Computed values

Q: What does PBEsol give for Pb2ZrSnO6 [Pm] (+0.75% biaxial strain in the (001) plane)?
A: The ΔE vs. the undeformed cell is 0.974 meV/atom and the average in-plane stress (tensile positive) is 1.725 GPa.

Task: estimate the PBEsol result for trigonal lanthanum yttrium lutetium oxide La3Y2LuO9 [P3m1] ((10-10)-plane biaxial strain: -2.25%).
Answer: ΔE vs. the undeformed cell 5.072 meV/atom and average in-plane stress (tensile positive) -2.463 GPa

Q: What does r2SCAN give for AuRhGeS4 [Imma] (-0.75% biaxial strain in the (100) plane)?
A: The ΔE vs. the undeformed cell is 1.245 meV/atom and the average in-plane stress (tensile positive) is -1.362 GPa.

Task: estimate the GFN1-xTB (tight binding) result for rock-salt titanium monocarbide (ε_[110] = +1%, uniaxial).
Answer: ΔE vs. the undeformed cell 1.119 meV/atom and uniaxial normal stress (compression negative) 3.472 GPa

Q: What does SevenNet-0 (machine-learned potential) give for hexagonal zirconium indium nitride Zr2InN [P6_3/mmc] (+1.6% biaxial strain parallel to (0001), zero out-of-plane strain)?
A: The ΔE vs. the undeformed cell is 7.130 meV/atom and the average in-plane stress (tensile positive) is 3.885 GPa.

Q: What does PET-OMat-S (machine-learned potential) give for Hf9Ta2NbO3 [P-3m1] (-1.5% uniaxial strain along [0001])?
A: The ΔE vs. the undeformed cell is 2.890 meV/atom and the uniaxial normal stress (compression negative) is -3.470 GPa.

Q: What does LDA give for zinc-blende beryllium telluride ([110], [001] shear strain component = +6.75%)?
A: The ΔE vs. the undeformed cell is 16.18 meV/atom and the shear stress is 3.553 GPa.

Q: What does MACE-MPA-0 (machine-learned potential) give for monoclinic In2Al4PSb5 [Cm] (-3.6% biaxial strain parallel to (001), zero out-of-plane strain)?
A: The ΔE vs. the undeformed cell is 32.98 meV/atom and the average in-plane stress (tensile positive) is -5.314 GPa.